compound & symmetry & case & functional & remark & surface energy [J/m2] \\
\hline
LuAg4 & I4/m & (100) surface, 9.9 Å film & PBEsol & - & 1.5 \\
SrH₂PbO₂Br₂(010) surface & Cm & film 8.1 angstroms in thickness & PBEsol & - & 0.4 \\
KF(110) surface & Pm3̄m & film 11.2 angstroms in thickness & LDA & doubtful: it includes the strain energy of another functional's geometry & 0.5 \\
La₃Bi₂Te(100) surface & Immm & film 9.2 angstroms in thickness & r²SCAN+D3(BJ)-ATM+SOC & doubtful: it includes the strain energy of another functional's geometry & 1.0 \\
BaCuPS₄(100) surface & I4̄ & film 10.1 angstroms in thickness & AM05 & doubtful: it includes the strain energy of another functional's geometry & 0.2 \\
PdSeI₂(010) surface & P1̄ & film 6.3 angstroms in thickness & PET-MAD-S 1.6 (machine-learned potential) & - & 0.3 \\
Ti₆CN₂(001) surface & P4₂/mnm & film 9.1 angstroms in thickness & r²SCAN+D3(BJ)-ATM & - & 3.2 \\
Zr₃RuFe₂(101) surface & P4/mmm & film 6.0 angstroms in thickness & HSE06 & doubtful: it includes the strain energy of another functional's geometry & 2.1 \\
AgGeSiP3 & Cm & (010) surface, 5.6 Å film & HSE06 & doubtful: it includes the strain energy of another functional's geometry & 0.7 \\
Sr₈N₄O(001) surface & F4̄3m & film 16.2 angstroms in thickness & rSCAN & doubtful: it includes the strain energy of another functional's geometry & 0.5 \\
NbMn2 & P63/mmc & (10-10) surface, 8.2 Å film & r2SCAN & doubtful: it includes the strain energy of another functional's geometry & 3.2 \\
Hf₂Ta₃(001) surface & C2/m & film 14.5 angstroms in thickness & LDA (VWN) & doubtful: it includes the strain energy of another functional's geometry & 2.3 \\
MgPtO₃(112̄0) surface & R3c & film 5.2 angstroms in thickness & MACE-MPA-0 (machine-learned potential) & - & 1.4 \\
LiAuS₂(100) surface & C2/m & film 10.1 angstroms in thickness & r2SCAN & - & 0.2 \\
AgAs2 & P21/c & (100) surface, 11.7 Å film & HSE06 & doubtful: it includes the strain energy of another functional's geometry & 0.2 \\
AgIn₂Te₃I(010) surface & Cm & film 11.1 angstroms in thickness & PBEsol & - & 0.3 \\